| crystal | case | theory | result |
|---|---|---|---|
| second transition state in the aqueous cleavage of the Si-Si bond of Si(SiH3)(OH)2-SiH3 (a cluster model of silicon) by water (helped by F⁻) | 3 further explicit waters, etchant at 1 mol/L, associative path; at this point: Si-Si breaks | ωB97M-V/SMD//B3LYP-D4 | Si-Si Wiberg bond order (bond to the leaving group) 0.36; intrinsic atomic orbital charge on the central Si 1.38 e; intrinsic atomic orbital charge on the leaving Si -0.15 e |
| first transition state in the aqueous cleavage of the Si-Si bond of Si(SiH3)2(OH)-SiH3 (a cluster model of silicon) by F⁻ | 1 further explicit water, etchant at 1 mol/L, associative path; at this point: Si-F forms | ωB97M-V/SMD//B3LYP-D4 | Si-Si Wiberg bond order (bond to the leaving group) 0.93; intrinsic atomic orbital charge on the central Si 0.67 e; intrinsic atomic orbital charge on the leaving Si 0.34 e; Si-F Wiberg bond order (forming bond) 0.20 |
| second transition state in the aqueous oxidation of the Si-Si bond of SiH(OSiH3)(SiH3)-SiH3 (a cluster model of silicon's native oxide) by H2O2 | 3 further explicit waters, etchant at 1 mol/L, multistep oxidation; at this point: Si-O forms, Si-Si breaks, O-O breaks and 2 H transfers | ωB97M-V/SMD//B3LYP-D4 | Si-Si Wiberg bond order (bond to the leaving group) 0.77; intrinsic atomic orbital charge on the central Si 0.85 e; intrinsic atomic orbital charge on the leaving Si 0.24 e |
| aqueous SiH(OH)-SiH2 in the ring SiH(OH)(SiH2)3 | before any attack on the bond shown by the dash | ωB97M-V/SMD//B3LYP-D4 | Si-Si Wiberg bond order (bond to the leaving group) 0.94; intrinsic atomic orbital charge on the central Si 0.72 e; intrinsic atomic orbital charge on the leaving Si 0.16 e; HOMO energy -8.789 eV; LUMO energy (may be a diffuse state) 0.401 eV |
| intermediate in the aqueous oxidation of the Si-Si bond of SiH2(OH)-Si(SiH3)3 (a cluster model of silicon) by HO2⁻ | 3 further explicit waters, etchant at 1 mol/L, multistep oxidation; at this point: adduct | ωB97M-V/SMD//B3LYP-D4 | Si-Si Wiberg bond order (bond to the leaving group) 0.87; intrinsic atomic orbital charge on the central Si 0.94 e; intrinsic atomic orbital charge on the leaving Si -0.25 e |
| third transition state in the aqueous oxidation of the Si-Si bond of SiH(SiH3)F-SiH3 (a cluster model of silicon) by HO2⁻ | 3 further explicit waters, etchant at 1 mol/L, multistep oxidation; at this point: Si-O forms and Si-O breaks | ωB97M-V/SMD//B3LYP-D4 | Si-Si Wiberg bond order (bond to the leaving group) 0.94; intrinsic atomic orbital charge on the central Si 0.68 e; intrinsic atomic orbital charge on the leaving Si 0.48 e; Si-O Wiberg bond order (forming bond) 0.07 |
| second transition state in the aqueous cleavage of the Si-Si bond of Si(SiH3)F2-SiH3 (a cluster model of silicon) by OH⁻ | 3 further explicit waters, etchant at 1 mol/L, associative path; at this point: Si-Si breaks | ωB97M-V/SMD//B3LYP-D4 | Si-Si Wiberg bond order (bond to the leaving group) 0.20; intrinsic atomic orbital charge on the central Si 1.55 e; intrinsic atomic orbital charge on the leaving Si -0.25 e |
| first transition state in the aqueous cleavage of the Si-Si bond of SiH3-SiH3 (a cluster model of silicon) by F⁻ with NH4⁺ | 3 further explicit waters, etchant at 1 mol/L, its parts already together, associative path; at this point: Si-F forms | ωB97M-V/SMD//B3LYP-D4 | Si-Si Wiberg bond order (bond to the leaving group) 1; intrinsic atomic orbital charge on the central Si 0.47 e; intrinsic atomic orbital charge on the leaving Si 0.37 e; Si-F Wiberg bond order (forming bond) 0.14 |
| first transition state in the aqueous cleavage of the Si-Si bond of SiH(SiH3)(OH)-SiH3 (a cluster model of silicon) by acid hydrolysis with H3O⁺ | 3 further explicit waters, etchant at 1 mol/L, associative path; at this point: Si-O forms and H transfer | ωB97M-V/SMD//B3LYP-D4 | Si-Si Wiberg bond order (bond to the leaving group) 0.98; intrinsic atomic orbital charge on the central Si 0.61 e; intrinsic atomic orbital charge on the leaving Si 0.38 e; Si-O Wiberg bond order (forming bond) 0.17 |
| the third intermediate in the aqueous oxidation of the Si-Si bond of Si(SiH3)2F-SiH3 (a cluster model of silicon) by HO2⁻ | 3 further explicit waters, etchant at 1 mol/L, multistep oxidation; at this point: adduct | ωB97M-V/SMD//B3LYP-D4 | Si-Si Wiberg bond order (bond to the leaving group) 0.93; intrinsic atomic orbital charge on the central Si 0.60 e; intrinsic atomic orbital charge on the leaving Si 0.35 e; Si-O Wiberg bond order (new bond) 0.44 |
| intermediate in the aqueous cleavage of the Si-Si bond of Si(SiH3)3-SiH3 (a cluster model of silicon) by HF | 3 further explicit waters, etchant at 1 mol/L, associative path; at this point: adduct | ωB97M-V/SMD//B3LYP-D4 | Si-Si Wiberg bond order (bond to the leaving group) 0.66; intrinsic atomic orbital charge on the central Si 0.31 e; intrinsic atomic orbital charge on the leaving Si 0.11 e; Si-F Wiberg bond order (new bond) 0.33 |
| first intermediate in the aqueous oxidation of the Si-Si bond of Si(GeH3)(SiH3)(OH)-SiH3 (a cluster model of SiGe) by peracetic acid | 3 further explicit waters, etchant at 1 mol/L, multistep oxidation; at this point: adduct | ωB97M-V/SMD//B3LYP-D4 | Si-Si Wiberg bond order (bond to the leaving group) 0.91; intrinsic atomic orbital charge on the central Si 0.72 e; intrinsic atomic orbital charge on the leaving Si 0.32 e |